Formula; Symmetry; Case; Theory; Remark; Result
MoO2Cl2 adsorbed on Si-terminated tetragonal MoSi2(112) precovered with 4.8 Cl per nm²; -; 1.24 nm² cell; optB88-vdW//rev-vdW-DF2; "the same calculation in rev-vdW-DF2 missed its lab check on clean surfaces; the surface itself rearranges; the layer rearranges into a higher form than its reference, and a lower one may exist; an adsorbed state may be short-lived"; change in adsorption energy from the clean surface (positive if weaker) 0.82 eV
amorphous In-Ga-Zn oxide (In:Ga:Zn = 4:1:1); -; "Zn atom (bonded to 4 O; to 5 O without the defect; 3.96 Å from the defect) at an O vacancy (charge +2; the missing O was bonded to 2 In and 1 Ga; nearest metals In at 2.0 Å, Ga at 2.1 Å, In at 2.7 Å, Zn at 3.1 Å and Ga at 3.1 Å)"; LAK on r2SCAN geometries; "such values missed their lab check; a learned potential made the glass; the sign means little, as η is near 1"; quadrupole coupling C_Q of ⁶⁷Zn -15.4 MHz
diamond cubic Si; Fd-3m; Au on Si's site next to interstitial Li, charge +1, spin 3/2, about C3v symmetry, nucleus: Si with 4 Si at 2.36 Å, 5.96 Å from the atom with the most spin, mean of 6 alike; HSE06 hybrid DFT; "the ground state is unsure; the isotropic part lacks core polarization"; "isotropic ²⁹Si hyperfine coupling a -5.79 MHz; axial ²⁹Si hyperfine coupling b (A∥ = a + 2b) -1.55 MHz"
bare hexagonal La2O3(0001); -; F atom (bonded to 3 La of the surface) of reacted SF6 (split into F4S (on La) and 2 × F (on La)), coverage 0.83 per nm²; r2SCAN+rVV10; other products may be lower; "shortest bond length F-La (to the surface) 2.40 Å; longest bond length F-La (to the surface) 2.96 Å; height above the adsorbate-free surface's top heavy atom 0.7 Å"
the aqueous reaction SiF3(CH2SiH3) + NH2OH → SiH3(CH3) + SiF3(ONH2); -; undissociated molecules at 1 mol/L in pure water, no explicit solvent; r2SCAN-D4/SMD//B3LYP-D4; checked against only a few measurements; Gibbs energy of reaction at 25 °C -69.3 kJ/mol
a single Co adatom on Cu(111) with Cr in a quarter of its top layer; -; -; transition-state theory on PBEsol; "not checked against measurements; the program warned about an electronic state; functionals disagree on its spin; the added element's arrangement is assumed"; "rate per path of hopping in the easiest direction (25 °C) 3.4e+08 s⁻¹; rate per path of hopping in the easiest direction (100 °C) 1.8e+09 s⁻¹; rate per path of hopping in the easiest direction (250 °C) 1.2e+10 s⁻¹; rate per path of hopping in the easiest direction (400 °C) 3.3e+10 s⁻¹"
decomposition of surface-bound Si3H8 to surface-bound SiH3SiHSiH3 and H on Si-terminated PtSi(011) (b < a < c) bearing an Si precoverage of 15.8 per nm²; -; A = 1.58 nm²; harmonic transition-state theory on optB88-vdW//rev-vdW-DF2; "the same calculation in rev-vdW-DF2 missed its lab check on clean surfaces' barriers; the surface itself rearranges; the layer rearranges into a lower form than its reference; an adsorbed state may be short-lived; the search may have missed a lower arrangement of the layer"; log10 of the backward rate constant in s⁻¹ (300 °C, per site at unit coverages) -6.6
3C-SiC; F-43m; P on Si's site next to a vacancy of Si, 3C polytype, charge -1, spin 1, about Cs symmetry, nucleus: Si with 4 C at 1.83 to 1.91 Å, 1.83 Å from the atom with the most spin, mean of 2 alike; PBEsol on HSE06 geometries; the isotropic part lacks core polarization; "isotropic ²⁹Si hyperfine coupling a 8.55 MHz; axial ²⁹Si hyperfine coupling b (A∥ = a + 2b) -0.37 MHz"
a shorted capacitor of tetragonal (P4mm) BaTiO3 (001) between VN(001) electrodes; -; 16 cation planes thick, ending in TiO2 below and BaO above, rock-salt VN strained to fit the film, abrupt single-domain model, at the top electrode; LDA on r2SCAN+rVV10 geometries; "the same calculation in r2SCAN+rVV10 missed its lab check; carriers spilled into the film in r2SCAN+rVV10, so barriers and fields reflect a pinned band edge, not the interface; includes any change in the interface's bonding"; change in the electron barrier on polarization switching (pointing away from the electrode minus toward it) -0.35 eV
the reaction SiHCl3* → SiHCl2* + Cl* on Si-terminated NbSi2(10-12) precovered with 16.3 F per nm²; -; 1.53 nm² cell; harmonic transition-state theory on r2SCAN+rVV10//rev-vdW-DF2; "the same calculation in rev-vdW-DF2 missed its lab check on clean surfaces' barriers; the surface itself rearranges; the layer has a lower arrangement that the search missed; the barrier may be too high, as the path starts above the reactants' lowest state; the layer rearranges into a higher form than its reference, and a lower one may exist; may include a further rebuilding of the surface"; "log10 of the forward rate constant in s⁻¹ (200 °C) -35.9; log10 of the forward rate constant in s⁻¹ (300 °C) -27.6; log10 of the forward rate constant in s⁻¹ (400 °C) -21.8"
monoclinic HfO2(001) sandwiched between TaN(001) electrodes; -; "O atom (bonded to 2 Hf at 1.90 to 1.95 Å with an angle of 140°; 2.5 Å from the defect's centre; 2.7 Å into the monoclinic HfO2(001) from the electrode's outer plane) at an O vacancy (1.9 Å into the monoclinic HfO2(001) from the electrode's outer plane) in a stack"; r2SCAN ΔSCF; "atoms' shifts narrowly missed their lab check; one small model of the interface; the stack has a lower, rebuilt form; atoms move off their sites"; core-level O 1s binding-energy shift (relative to the same atom without the defect) -0.36 eV
alpha-Al2O3; R-3c; Mg on Al's site next to Zr on Al's site, charge -1, spin 1/2, about C1 symmetry, nucleus: Zr with 6 O at 1.97 to 2.21 Å, part of the defect and with the most spin; DD-PBE0 on HSE06 geometries; -; net spin on the atom (in its Voronoi cell) 0.707 electrons
Fe; Im-3m; interstitial B, ferromagnetic, most stable site, B next to 6 Fe; RPBE; -; "shortest B-Fe distance 1.83 Å; distance of B from the nearest ideal Fe site 1.43 Å"
pristine (-111) facet of m-ZrO2; -; "I atom (in I3Ti; bonded to Ti, and to 2 Zr of the surface) of reacted TiI4 (split into I3Ti (on O and Zr) and I (on Zr)), adsorbate coverage of 0.75 per nm²"; r2SCAN on r2SCAN+rVV10 geometries; other products may be lower; "Bader charge of I (ground state) -0.58 e; Bader charge of I (with the core hole, counting its charge) 0.04 e; adsorbate's gain of Bader electrons with the core hole (which overstates the charge transfer) 0.22"
SiO2(101) (α-cristobalite, 4.9 single silanols/nm²); -; "band of the Si-O stretch of O bonded to Hf and Si (mixed with the Hf-O stretch of O bonded to Hf and Si; bend of OH bonded to Si; one mode per cell) at the reacting site after the step Si-O-H* + HfCl4 → Si-O-HfCl3* + HCl (earlier: SiCl4 binds at O-H and loses Cl as HCl, then H2O replaces the grafted group's Cl with OH, releasing HCl (three times)), simulation cell of 1.6 nm²"; r2SCAN+rVV10; the product may have lower forms; "mean length of the stretching bonds 1.630 Å; Cartesian force constant between the bond's two atoms (along the bond) 21.8 eV/Å²; share of the named motion in the band 33 %"
extra O atom at an interstitial site near the amorphous HfO2/amorphous In3GaZn2O8 interface; -; host: amorphous HfO2, depth from interface 2: 0.8 Å, coordination at charge 0: 3 Hf + 1 Zn, at charge -2: 3 Hf + 1 Zn; r2SCAN meta-GGA; "one site in one model; shallow levels aren't counted"; "stable charge with the Fermi level at the VBM of amorphous In3GaZn2O8 0.00 e; stable charge with the Fermi level at the CBM of amorphous In3GaZn2O8 -2 e"
reaction Si2H6* → 2 SiH3* on Ni/Si-terminated NiSi(111) precovered with 1.9 (Cp) per nm²; -; A = 1.54 nm²; optB88-vdW//rev-vdW-DF2; not checked against measurements; reaction energy (each species adsorbed separately) -1.51 eV
single Co atom adsorbed on the Ir(111) surface at 1/4 ML Cl coverage; -; -; transition-state theory on RPBE; "not checked against measurements; it has partly or wholly broken a bond of the surface; the added element's arrangement is assumed; the prefactor is assumed, and may be tenfold off"; "rate per path of hopping in the easiest direction (25 °C) 7.2e+07 s⁻¹; rate per path of hopping in the easiest direction (100 °C) 8.9e+08 s⁻¹; rate per path of hopping in the easiest direction (250 °C) 1.7e+10 s⁻¹; rate per path of hopping in the easiest direction (400 °C) 9.1e+10 s⁻¹"
OH- and NH-covered beta-phase Si3N4(0001) (6.0 and 6.0 per nm², respectively); -; "C atom (in C16H40N4Ta, which has no bond to the surface; bonded to 2 H, N and C; one of 6 alike) of reacted Ta(NtBu)(NEt2)3 (turned into C16H40N4Ta (with H from the slab, with no bond to the surface)), adsorbate coverage of 0.67 per nm²"; PBEsol ΔSCF on r2SCAN+rVV10 geometries; "not checked against measurements; the surface is metastable, as it has a lower form; other products may be lower"; core-level C 1s binding-energy shift (relative to C bonded to 2 H, N and C in gaseous Ta(NtBu)(NEt2)3, a mean over 6 such atoms) 0.76 eV
In-Ga-Zn oxide (amorphous, 3:1:1 metal atomic ratio); -; "Zn atom (neighbours O at 1.84, 1.93, 1.94 and 2.10 Å; nearest metal Ga at 2.89 Å; 2.39 Å from the defect) at an O vacancy (charge +2; the missing O was bonded to 1 In, 1 Ga and 1 Zn; nearest metals In at 2.1 Å, Ga at 2.1 Å, Zn at 2.4 Å, In at 3.2 Å and Ga at 3.3 Å)"; HSE06 on r2SCAN geometries; "such values missed their lab check; a learned potential made the glass; the sign means little, as η is near 1"; "quadrupole coupling C_Q of ⁶⁷Zn -30.1 MHz; field-gradient asymmetry η 0.97"
short-circuited Rh(111)/Hf0.5Zr0.5O2(111)/Rh(111) capacitor with the film in the ferroelectric Pca2_1 phase; -; 6 cation planes thick, ordered alloy, fcc Rh strained to fit the film, abrupt single-domain model, polarization counted from cubic fluorite, with 1/2 O added and 1/2 H added for each outermost cation at its top interface, polarized away from the top interface; r2SCAN+rVV10; the same calculation in HSE06 missed its lab check; "electron barrier (interface that the polarization points away from) 2.28 eV; electron barrier (interface that the polarization points toward) 2.22 eV; hole barrier (interface that the polarization points away from) 2.33 eV; hole barrier (interface that the polarization points toward) 2.39 eV"
Nb_Mg-doped MgZnO2 (Pmc21) at 12.5% site fraction, 2.6×10²¹ Nb/cm³; -; non-SOC calculation, ordered alloy host at its undoped r2SCAN lattice constants, periodic neutral impurity array; LAK on r2SCAN geometries; the same calculation in HSE06 missed its lab check; "rise of the absorption edge (undoped host with as many electrons in rigid bands) 1.577 eV; optical effective mass (undoped host with as many electrons in rigid bands) 0.596 m_e; unscreened plasma energy (undoped host with as many electrons in rigid bands) 2.47 eV"
In-Ga-Zn oxide (amorphous, 1:1:4 metal atomic ratio); -; "O atom (neighbours Ga at 1.91 Å (which has 4 O), Ga at 1.98 Å (4 O), Zn at 2.03 Å (4 O), In at 2.29 Å (5 O); 3.05 Å from the defect) at an O vacancy (charge +2; the missing O was bonded to 2 In and 2 Zn; nearest metals Zn at 2.2 Å, Zn at 2.2 Å, Ga at 2.7 Å, In at 2.8 Å and In at 2.9 Å)"; LAK with a full core hole on r2SCAN geometries; "such values missed their lab check; a learned potential made the glass"; "shift of the onset of the O K-edge absorption (relative to the same atom without the defect) 0.59 eV; shift of the centroid of the O K-edge absorption (relative to the same atom without the defect) 0.19 eV"
a-SiOC with 9% C and no H, with a single Co interstitial; -; +1 charge state, Fermi level at the middle of the gap, averaged over supercells using the most stable site in each; DD-PBE0 on r2SCAN geometries; "not checked against measurements; the glass is a bond-switching model"; solution energy (against a free Co atom) -1.52 eV